Computed values

With r2SCAN+rVV10, we obtain for KCuAm2Se4 in Cmcm, No. 63 a ρλ product along the least favorable axis of 90.7 ×10⁻¹⁶ Ω m² and a transport spin polarization of 100 %.
Calculations on Pt6CdSn in P4/mmm with r2SCAN meta-GGA yield a ρλ product along the least favorable axis of 11.7 ×10⁻¹⁶ Ω m².